Al6Sb4AsP in P2 / PBE / computed largest spacing between adjacent energy levels near the Fermi level: 0.855 eV / computed HOMO-LUMO gap: 0.855 eV
HfZr2CN2 in P-3m1 / PBEsol (remark: without LO-TO splitting) / highest Γ-point phonon frequency: 598 cm⁻¹
MnBi2Te4, V_Te (q = 0) center (next to 3 Mn) in a sheet, biaxial strain ε_∥ = +0.8%, cell size 28 atoms / PBEsol (remark: doubtful) / work function φ: 4.01 eV
BiSbTe3 in P2/m, free-standing 2D crystal, 2 monolayers / PBE+D3(BJ) / computed band gap: 0.45 eV
NbSe2 in P6_3/mmc, free-standing 2D crystal, 2 monolayers / LDA / DOS within ~0.2 eV of E_F: 0.862 states/eV per atom
ordered GeSe0.5Te0.5 in Cm, Se_Te (q = 0) center (site 1 of 3), 36-atom supercell, elemental reference states / LDA (remark: doubtful: it includes the strain energy of another functional's geometry) / formation energy E_f: -0.22 eV
ordered W0.5Mo0.5 in Cmmm, (010) surface plane, 6.7 Å thick film / r²SCAN+rVV10 / work function φ: 4.86 eV
ordered Hf0.5Zr0.5SeTe in Pm, free-standing 2D crystal, 1 monolayer / LDA (remark: doubtful: the k-mesh, or the interpolation on it, may be too coarse) / DOS within ~0.2 eV of E_F: 0.196 states/eV per atom